{"formula": "orthorhombic Y2NiAu", "sg": "Amm2", "xc": "r2SCAN meta-GGA", "hyperbolic window width [eV]": 0.00, "average interband ε₂ between 800 and 2500 nm": 37}
{"formula": "LaMg3Rh", "sg": "P21/m", "xc": "r2SCAN meta-GGA", "hyperbolic window width [eV]": 0.00, "average interband ε₂ between 800 and 2500 nm": 52}
{"formula": "Ca2Ag3Sn2", "sg": "C2/m", "xc": "r2SCAN meta-GGA", "hyperbolic window width [eV]": 0.00, "average interband ε₂ between 800 and 2500 nm": 27}
{"formula": "tetragonal Y2RhPt3Si4", "sg": "P-4m2", "xc": "r2SCAN meta-GGA", "hyperbolic window width [eV]": 0.00, "average interband ε₂ between 800 and 2500 nm": 21}
{"formula": "tetragonal Sc2IrPd", "sg": "P4/mmm", "xc": "r2SCAN meta-GGA", "hyperbolic window width [eV]": 0.00, "average interband ε₂ between 800 and 2500 nm": 29}
{"formula": "hexagonal La2PdGa3", "sg": "P63/mmc", "xc": "r2SCAN meta-GGA", "hyperbolic window width [eV]": 0.00, "average interband ε₂ between 800 and 2500 nm": 39}
{"formula": "tetragonal LaRuPtGa2", "sg": "P4/nmm", "xc": "r2SCAN meta-GGA", "hyperbolic window width [eV]": 0.00, "average interband ε₂ between 800 and 2500 nm": 37}
{"formula": "hexagonal vanadium", "sg": "P63/mmc", "xc": "r2SCAN meta-GGA", "hyperbolic window width [eV]": 0.00, "average interband ε₂ between 800 and 2500 nm": 59}
{"formula": "Y8NiSe3S4", "sg": "R-3m", "xc": "r2SCAN meta-GGA", "hyperbolic window width [eV]": 0.00, "average interband ε₂ between 800 and 2500 nm": 27}
{"formula": "orthorhombic LaNi3B", "sg": "Imma", "xc": "r2SCAN meta-GGA", "hyperbolic window width [eV]": 0.00, "average interband ε₂ between 800 and 2500 nm": 44}
{"formula": "monoclinic YMg9Cu3", "sg": "C2/m", "xc": "r2SCAN meta-GGA", "hyperbolic window width [eV]": 0.00, "average interband ε₂ between 800 and 2500 nm": 48}
{"formula": "Sc2Ni3Ga", "sg": "P63/mmc", "xc": "r2SCAN meta-GGA", "hyperbolic window width [eV]": 0.00, "average interband ε₂ between 800 and 2500 nm": 38}
{"formula": "trigonal Ti8Al2C3N3", "sg": "P-3m1", "xc": "r2SCAN meta-GGA", "hyperbolic window width [eV]": 0.00, "average interband ε₂ between 800 and 2500 nm": 36}
{"formula": "rhombohedral YSc2MgPt4", "sg": "R-3m", "xc": "r2SCAN meta-GGA", "hyperbolic window width [eV]": 0.00, "average interband ε₂ between 800 and 2500 nm": 41}
{"formula": "tetragonal LaCu9Al2", "sg": "I41/amd", "xc": "r2SCAN meta-GGA", "hyperbolic window width [eV]": 0.00, "average interband ε₂ between 800 and 2500 nm": 52}
{"formula": "LaAg4Zn8", "sg": "I4/mmm", "xc": "r2SCAN meta-GGA", "hyperbolic window width [eV]": 0.00, "average interband ε₂ between 800 and 2500 nm": 52}
{"formula": "monoclinic Sr3Cu4Zn2", "sg": "C2/m", "xc": "r2SCAN meta-GGA", "hyperbolic window width [eV]": 0.00, "average interband ε₂ between 800 and 2500 nm": 39}
{"formula": "La2Pt4ZnGe3", "sg": "P-4m2", "xc": "r2SCAN meta-GGA", "hyperbolic window width [eV]": 0.00, "average interband ε₂ between 800 and 2500 nm": 34}
{"formula": "tetragonal Ni2PtAl3", "sg": "P4/mmm", "xc": "r2SCAN meta-GGA", "hyperbolic window width [eV]": 0.00, "average interband ε₂ between 800 and 2500 nm": 14}
{"formula": "Au6Ga2Sn", "sg": "C2/m", "xc": "r2SCAN meta-GGA", "hyperbolic window width [eV]": 0.00, "average interband ε₂ between 800 and 2500 nm": 49}
{"formula": "Ba2In7Si", "sg": "P-4m2", "xc": "r2SCAN meta-GGA", "hyperbolic window width [eV]": 0.00, "average interband ε₂ between 800 and 2500 nm": 31}
{"formula": "tetragonal TaCu2Zn", "sg": "P4/mmm", "xc": "r2SCAN meta-GGA", "hyperbolic window width [eV]": 0.00, "average interband ε₂ between 800 and 2500 nm": 27}
{"formula": "orthorhombic La2Ni5Si3", "sg": "Ibam", "xc": "r2SCAN meta-GGA", "hyperbolic window width [eV]": 0.00, "average interband ε₂ between 800 and 2500 nm": 44}
{"formula": "orthorhombic CaPdSn4", "sg": "Cmmm", "xc": "r2SCAN meta-GGA", "hyperbolic window width [eV]": 0.00, "average interband ε₂ between 800 and 2500 nm": 42}